Calculated properties

1. TiCo (Pm-3m, no. 221), biaxially strained by +1% in the (110) plane: PBEsol+SOC density of states within about 0.2 eV of the Fermi level 1.171 states/eV per atom, largest spin moment on one atom 0.711 μB, largest orbital moment on one atom, in size 0.027 μB
2. TaPtSe4 (P2/m), at 2 GPa: r²SCAN+D3(BJ) density of states within about 0.2 eV of the Fermi level 0.520 states/eV per atom
3. ScAl2BP4 (Imm2), on the lattice of GaAl2BP4: DFT (LDA) density of states within about 0.2 eV of the Fermi level 0.314 states/eV per atom
4. ZrNi6Ge6 (P6/mmm, no. 191): MACE-MPA-0 (machine-learned potential) lowest optical phonon at the zone centre (negative if imaginary) -34.00 cm⁻¹
5. MnFe3PtNi3 (Imm2, no. 44), biaxially strained by +1% in the (001) plane: DFT-PBEsol volume 11.6 Å³ per atom
6. La2ScInN (P4/mmm, no. 123): PET-OMat-S (machine-learned potential) elastic constant C44 53.29 GPa, Poisson's ratio (Hill average) 0.266, longitudinal speed of sound in a polycrystal 4.530 km/s, transverse speed of sound in a polycrystal 2.559 km/s, elastic Debye temperature 292.7 K
7. C6H8O4 (P1, no. 1), (010) in-plane biaxial strain of +3.6%, no out-of-plane cell relaxation: rVV10 (remark: doubtful) mean electron mass 3.02 electron masses
8. Ca2RhZnO6 (C2/m, no. 12), 10 GPa: MGGAC net moment 0.30 μB per atom
9. Hf2AuNiCu2In2 (P-4m2): DFT-PBEsol (remark: without LO-TO splitting) top optical phonon 191 cm⁻¹
10. Hf2Sn3S4Se6 (P3m1, no. 156), biaxially strained by +1.5% in the (0001) plane: r²SCAN+D3(BJ) strain normal to the (0001) plane -1.004 %
11. ZrFeCo4 (F-43m, no. 216): DFT-r2SCAN net moment 1.45 μB per atom
12. Ag2GeSiTe4 (Fmm2): DFT-r2SCAN volume 30.7 Å³ per atom
13. Cs2NaSbO4 (I-4): DFT-PBEsol (remark: doubtful) hole mass (harmonic mean over directions) 3.003 m_e
14. Ta3Nb2VAs3P3 (C2, no. 5), +4.5% uniaxial strain parallel to [001]: DFT (LDA) calculated band gap 0.00 eV
15. MgCd3Zn2O6 (Cm, no. 8): TPSSh calculated smallest direct gap 1.199 eV
16. Hf3Pt4 (I4/mmm, no. 139), fixed Ta3Pt4 cell: DFT-PBEsol density of states within about 0.2 eV of the Fermi level 0.757 states/eV per atom
17. CaHfNb2O8 (I-4m2, no. 119): AM05 volume 13.7 Å³ per atom
18. In3AlSb4 (C2/c, no. 15): optPBE-vdW (remark: doubtful: it includes the strain energy of another functional's geometry) energy of formation 0.04 eV per atom
19. SrCd2As2 (P-3m1, no. 164), +0.8% uniaxial strain parallel to [0001]: SevenNet-0 (machine-learned potential) volume 26.8 Å³ per atom
20. PdAgSn (P4/nmm, no. 129), fixed PdNiSn cell: SOGGA density of states within about 0.2 eV of the Fermi level 0.383 states/eV per atom
21. TaMn4Au (F-43m, no. 216): MACE-MPA-0 (machine-learned potential) longitudinal speed of sound in a polycrystal 4.725 km/s, transverse speed of sound in a polycrystal 2.478 km/s, elastic Debye temperature 349.9 K
22. Al3PAsSb (P3m1, no. 156): DFT-PBEsol hole mass (harmonic mean over directions) 0.245 m_e, shear modulus (Hill average) 36.39 GPa, Young's modulus (Hill average) 92.60 GPa, elastic constant C11 122.3 GPa, elastic constant C12 42.43 GPa
23. Ba2CoOsO6 (P4/mmm), P4/mmm order with 67% unlike pairs: DFT (LDA) density of states within about 0.4 eV of the Fermi level 0.655 states/eV per atom, spin polarisation near the Fermi level -13.88 %, largest spin moment on one atom 2.312 μB
24. ScVTa2O8 (P2, no. 3), biaxially strained by -1.5% in the (001) plane: DFT-r2SCAN lattice constant a 4.652 Å, lattice constant b 5.577 Å, lattice constant c 5.162 Å, density 7.263 g/cm³, mean distance to the nearest neighbour 1.946 Å, shortest distance from O to its first shell of neighbours 1.881 Å